Computed values

Calculations on Be2Si2P3Bi (C2) with GLLB-SC yield a hole effective mass m_h* harmonically averaged over directions of 0.347 mₑ. Calculations on As2Na4Zn (#166) with PBEsol yield a hole effective mass m_h* harmonically averaged over directions of 0.661 mₑ. With PBEsol, we obtain for InPS3 (#71) a hole effective mass m_h* harmonically averaged over directions of 0.657 mₑ, a VRH shear modulus G of 13.11 GPa, a modulus of elasticity (Hill average) of 32.40 GPa, a median optical transition energy of 4.302 eV and a Voigt-Reuss-Hill Poisson ratio ν_VRH of 0.236. With r²SCAN+rVV10, we obtain for AsGeS3 (#12) a hole effective mass m_h* harmonically averaged over directions of 1.059 mₑ and a median optical transition energy of 4.286 eV. Calculations on GeMgO3 (#11) (pressurized to 4 GPa) with OFR2 yield a hole effective mass m_h* harmonically averaged over directions of 3.892 mₑ. With PBEsol, we obtain for Hg2MgTe5Zn2 (#44) a hole effective mass m_h* harmonically averaged over directions of 0.109 mₑ. With r²SCAN+D3(BJ), we obtain for SnI3F (Pnma) (at 4.5 GPa) a hole effective mass m_h* harmonically averaged over directions of 0.479 mₑ. With MS2, we obtain for Kr (#194) (pressurized to 0.5 GPa) a hole effective mass m_h* harmonically averaged over directions of 2.394 mₑ. Calculations on AlN (+4.5% shear deformation between [1-100] and [11-20]) with PBEsol+D3(BJ) (remark: doubtful: the result may have an error that comes from the set-up or the analysis) yield a hole effective mass m_h* harmonically averaged over directions of 0.712 mₑ. Calculations on AsITe (#11) (+1.2% (100) biaxial strain) with rev-vdW-DF2 yield a hole effective mass m_h* harmonically averaged over directions of 0.488 mₑ, an E_strained − E_unstrained of 1.433 meV atom⁻¹ and a direction-averaged in-plane stress σ_ip (positive for tension) of 0.589 GPa. With r2SCAN, we obtain for a two-dimensional (2D) nanosheet of SSn (remark: doubtful: it relaxed to a cell whose proportions differ from the given one's by over 8%) a hole effective mass m_h* harmonically averaged over directions of 0.897 mₑ. Calculations on MoSeTe (#8) (-0.5% (100) biaxial strain) with LDA yield a hole effective mass m_h* harmonically averaged over directions of 1.149 mₑ, an E_strained − E_unstrained of 0.674 meV atom⁻¹ and a direction-averaged in-plane stress σ_ip (positive for tension) of -0.983 GPa.